Calculated properties

Task: estimate the r²SCAN+rVV10 result for the etch step (*Si)2(*SiCl)GeCl + Cl(g) → Ge-Cl-Si, with the radical bridging the two atoms whose bond has parted (Cl• breaking the Ge-Si dimer bond, from the Ge side; Ge in place of the reacting Si atom) on Si(100)-(2×1) passivated with one Cl per dimer atom (two per dimer) (1.18 nm² cell) (remark: without the halogen atom's spin-orbit coupling).
Answer: ΔZPE_ads (before reaction) 0.01 eV